Compound  Space group  Functional  Result
AlO(NO$_3$)  #14  r²SCAN+rVV10  density ρ 2.58 g cm⁻³; energy above the convex hull of competing phases -1 meV/atom; E$_{coh}$ per atom 4.85 eV per atom
Li$_2$Cu$_2$O$_3$  #58  r2SCAN meta-GGA  density ρ 4.65 g cm⁻³; energy above the convex hull of competing phases 52 meV/atom; E$_{coh}$ per atom 4.06 eV per atom
HfTe3  P21/m  rev-vdW-DF2  density ρ 8.10 g cm⁻³; energy above the convex hull of competing phases -6 meV/atom; density of states at the Fermi level 0.33 per eV per atom
CaZrSe3  Cmcm  r2SCAN meta-GGA  density ρ 4.94 g cm⁻³; energy above the convex hull of competing phases 64 meV/atom; E$_{coh}$ per atom 4.88 eV per atom